Simulation summary

Q: What does hybrid DFT (HSE06) give for an O vacancy with added 2 F near the interface of amorphous HfO2 on amorphous InGa3Zn2O8 (5.8 Å into the amorphous HfO2 from interface 1) (remark: one site in one model; a lower structure may be missing; not checked against measurements)?
A: The energy gained by binding 2 separate interstitial F atoms from 4.0 Å into a-HfO2 (positive if bound), EF at the top of the a-InGa3Zn2O8 valence band is 1.64 eV and the binding energy, positive = bound, referenced to 2 separate F interstitial atoms 4.0 Å into the amorphous HfO2, at EF = E_mid(a-InGa3Zn2O8) is 1.64 eV.